{"compound": "LiNdO2", "space_group": "P21/c", "method": "r²SCAN", "remark": "4f moments left out", "magnetic moment [μ_B/atom]": 0.00}
{"compound": "kiddcreekite Cu6SnWS8", "method": "r²SCAN", "magnetic moment [μ_B/atom]": 0.00}
{"compound": "Ag2SnTeSe2", "space_group": "Cmc2_1", "method": "HSE06+D3", "magnetic moment [μ_B/atom]": 0.00}
{"compound": "AcAsO", "space_group": "Cmcm", "method": "r²SCAN", "magnetic moment [μ_B/atom]": 0.00}
{"compound": "cristobalite-type boron arsenate", "space_group": "I-4", "method": "r2SCAN+rVV10", "magnetic moment [μ_B/atom]": 0.00}
{"compound": "Er2Fe3Al", "space_group": "R-3m", "method": "r²SCAN", "remark": "4f moments left out", "magnetic moment [μ_B/atom]": 0.00}
{"compound": "RbGe3As3", "space_group": "Pnma", "method": "r2SCAN+rVV10", "magnetic moment [μ_B/atom]": 0.00}
{"compound": "zinc-blende beryllium polonide", "method": "HSE06", "magnetic moment [μ_B/atom]": 0.00}
{"compound": "ErCoC", "space_group": "P4_2/mmc", "method": "PBEsol", "remark": "4f moments left out; the magnetic order is undecided", "magnetic moment [μ_B/atom]": 0.12}
{"compound": "Cu2InBSe4", "space_group": "I-4", "method": "r2SCANh", "magnetic moment [μ_B/atom]": 0.00}
{"compound": "Ti3Fe5P4", "space_group": "Pm", "method": "r²SCAN", "magnetic moment [μ_B/atom]": 0.00}
{"compound": "YCu2Ge2", "space_group": "I4/mmm", "method": "r2SCAN+rVV10", "magnetic moment [μ_B/atom]": 0.00}
{"compound": "TbPdAs", "space_group": "Pnma", "method": "r²SCAN", "remark": "4f moments left out", "magnetic moment [μ_B/atom]": 0.00}
{"compound": "Sr2Ga3Si", "space_group": "P-6m2", "method": "r²SCAN", "magnetic moment [μ_B/atom]": 0.00}
{"compound": "Al2SiTe", "space_group": "I-42d", "method": "r²SCAN", "magnetic moment [μ_B/atom]": 0.00}
{"compound": "KAsTeO6", "space_group": "P312", "method": "HSE06", "magnetic moment [μ_B/atom]": 0.00}